{"formula": "Si-I", "case": "Li–Pt complex (Li_{i}–Pt_{Si}), charge 0, Cs but nearly C3v symmetry, local vibrational mode: the only one", "xc": "PBEsol at r2SCAN's lattice", "remark": "the ground state's spin is unsure; may depend on the cell's size and k-points", "wave number within the harmonic approximation [cm-1]": 515}
{"formula": "α-cristobalite SiO2(101) surface with 4.9 single silanol groups per nm²", "case": "band of the symmetric C-H stretch of CH3 bonded to Si (3 modes per cell) at the reacting site before the step O-SiMe3* + InMe3 → O-InMe2* + SiMe4 (earlier: SiMe3(NMe2) binds at O-H and loses NMe2 as HNMe2), cell area 1.6 nm²", "xc": "r2SCAN+rVV10", "remark": "such values missed their lab check in r2SCAN+rVV10", "harmonic band position averaged over modes with intensities as weights [cm-1]": 3008, "0→1 transition wavenumber (Morse oscillator estimate) [cm-1]": 2882, "harmonic wavenumber with deuterium substituted for hydrogen [cm-1]": 2162}
{"formula": "clean (-111) surface of HfO2 in the monoclinic phase", "case": "band of the symmetric Hf-F stretch of F bonded to two Hf (mixed with the Hf-F stretch of F bonded to Hf and Mo; one mode per cell) at the reacting site after the step MoF6 → MoF5* + F*, cell area 1.3 nm²", "xc": "DFT-PBEsol", "remark": "such values missed their lab check in r2SCAN+rVV10; other bonds also changed, which the equation doesn't show; the product may have lower forms; less sure, as it couples to atoms that were held", "wave number (harmonic) [cm-1]": 426}